Calculations on Mo3Si/ZnTe(110) with r2SCAN with HSE06 band edges (remark: this method failed a lab check: a barrier's change between two contacts on one III–V crystal; this method failed a lab check: a barrier's change between two nitrides or other such compounds on Si or Ge) yield an electron barrier of 0.984 eV and a hole barrier of 0.975 eV.

Calculations on Pd(111) on top of X1 oxyorthosilicate-structured La2SiO5(100) with r2SCAN+rVV10 yield a spacing of 2.27 Å.

With a dielectric-dependent hybrid+SOC, we obtain for the β-Ga2O3/β-Al0.75In0.5Ga0.75O3 heterojunction (substrate: β-Al0.5Ga1.5O3(010)) an electron barrier from the first layer into the second of -0.104 eV, a theoretical first layer's gap of 5.16 eV and a theoretical second layer's gap of 4.94 eV.

Calculations on an orthorhombic SrZnO2(001)/orthorhombic SrY2O4(100) junction with r2SCAN+rVV10 yield a work of separation of 1.29 J/m², a shortest distance across of 2.24 Å and an interface dipole of 1.64 eV.

With r2SCAN+rVV10, we obtain for monolayer ZrS3 in contact with Mg(10-10) (remark: the sheet didn't stay whole) a unrelaxed work of separation of 1.69 J/m², a spacing of 1.94 Å, a work function of the contact of 3.78 eV and a change of vacuum level on adding the sheet of 1.08 eV.

Calculations on Pbcn Mo2C(101) on Fm-3m Cu(111), fit 4 with r2SCAN+rVV10 yield a work of separation of 3.49 J/m², a shortest distance across of 1.96 Å and a contact potential of -0.817 eV.

Calculations on NdScSb (I4/mmm) with DFT-r2SCAN yield an energy of formation of -1.0 eV/atom.

Calculations on cobalt in aluminum at 550 K with DFT-r2SCAN yield a free energy of segregation to grain boundaries of -0.699 eV, a segregation energy at the deepest site of -1.09 eV and a volume added per dissolved atom of -11.0 Å³.

Calculations on LaOBr/MoSTe bilayer with r2SCAN+rVV10 yield a binding energy of 12.9 meV/Å², a spacing of 3.70 Å and an interface dipole of -0.0684 eV.

Calculations on EuAu4Si2 (Cmmm) with DFT-r2SCAN yield an energy given off on taking up solid Mg of 1.19 eV per Mg atom and a mass that the first step takes up as Mg of 1.6 %.

With r2SCAN+rVV10, we obtain for a cubic TiN(100)/tetragonal FePt(001) junction a work of separation of 2.58 J/m², a shortest distance across of 1.94 Å and a contact potential of -1.70 eV.

Calculations on a hexagonal Si3N4(11-20)/tetragonal BaMoO4(101) junction with r2SCAN+rVV10 yield a work of separation of 2.22 J/m², a shortest distance across of 1.63 Å and an interface dipole of 2.27 eV.

Calculations on Pm-3m ScPt(110) on Fm-3m Na2O(111) with r2SCAN+rVV10 with HSE06 band edges (remark: this method failed a lab check: a barrier's change between two metals on one substrate) yield an electron barrier of 0.604 eV and a hole barrier of 2.99 eV.

Calculations on a hexagonal WSe2(0001)/cubic RbAu(110) junction with r2SCAN+rVV10 yield a work of separation of 0.389 J/m², a shortest distance across of 3.40 Å and an interface dipole of 0.687 eV.

Calculations on the cubic Ni3Ge(110)/cubic RbMnF3(110) interface with r2SCAN+rVV10 with HSE06 band edges (remark: this method failed a lab check: a barrier's change between two metals on one substrate) yield an electron barrier of 2.85 eV and a hole barrier of 2.63 eV.

Calculations on MgS0.125Se0.875/InP on InP(110) with HSE06+SOC yield a hole barrier from the first layer into the second of -1.44 eV, a theoretical first layer's gap of 3.57 eV and a theoretical second layer's gap of 1.38 eV.